{"formula": "clean Cu(100)", "case": "ordered monolayer of the phosphonic acid C18H39O3P (R-PO(OH)2 → RPO3H* + ½ H2, R = octadecyl), 4.51 molecules per nm², 2 per cell", "xc": "optB88-vdW on rev-vdW-DF2 geometries", "remark": "not checked against measurements", "reaction energy per molecule (from the uncoated surface and the gas, negative if favourable) [eV]": -3.99}